DFT-r2SCAN predicts that NiCuSn4 in P4/mmm (+2.4% shear strain between [110] and [001]) has a density of electronic states g(E) within roughly 0.2 eV on either side of the Fermi level of 0.349 states/eV per atom, an E_strain of 0.922 meV atom⁻¹ and a shearing stress of 0.582 GPa.